First-principles data

Formula  Symmetry  Theory  Result
CaV2Al20  Fd-3m  r2SCAN meta-GGA  formation energy per atom -0.18 eV atom⁻¹
CuSnP2  I-42d  HSE06 hybrid DFT  computed bandgap 0.00 eV